First-principles data

With r2SCAN+SOC, we obtain for the (100) facet of TaGa2Al intermetallic [No. 139] (15.2 Å thick film) a surface energy γ of 1.71 J/m². With PBEsol+D3, we obtain for a (100)-oriented Ba2CaB2S6 surface [No. 12] (5.0 Å thick film) a theoretical band gap of 2.39 eV. Calculations on the (11-20) facet of Ti4Ru intermetallic [No. 166] (4.4 Å thick film) with vdW-DF-cx yield a density of electronic states g(E) within roughly 0.2 eV on either side of the Fermi level of 1.702 states/eV per atom. Calculations on S incorporated on the Te sublattice (S_Te) in Sc5SbTe4 [No. 87] (1 of 12 replaced) with BEEF-vdW (remark: doubtful: it includes the strain energy of another functional's geometry) yield a substitution energy of -1.81 eV. With r²SCAN, we obtain for TiCu2Ag6 intermetallic [No. 71] (remark: doubtful) a ΔH_mix relative to TiCu8 (I4/mmm) and TiAg8 (I4/mmm) of 78.47 meV per atom. Calculations on the (110) facet of TaAu2Cu intermetallic [No. 123] (8.2 Å thick film) with HSE yield a density of electronic states g(E) within roughly 0.2 eV on either side of the Fermi level of 0.514 states/eV per atom. With SevenNet-0 (machine-learned potential), we obtain for NiRhAgCu3 [I4/mmm] a V/N of 13.2 Å^3/atom. Calculations on a neutral Sn-on-Ge antisite in GeSi2C2Sn [P63mc] (36-atom cell, from the pure elements) with PET-OMAD-S (machine-learned potential) yield a ΔEf of 1.28 eV.